DFT results

1. bare r-SnO2(110) (rutile phase), surface Sn atom (bonded to 5 O, and to O of the adsorbate; 1.4 Å below the adsorbate-free surface's top heavy atom; one of 2 alike) beside reacted acetylacetone (enol) (split into C5H7O2 (on Sn) and H (on O)), adsorbate coverage of 0.78 per nm²: r²SCAN+rVV10 (remark: other products may be lower) distance from Sn to its nearest bonded O neighbour 2.05 Å, max. Sn-O bond distance 2.09 Å, Sn–O(ads) bond length 2.06 Å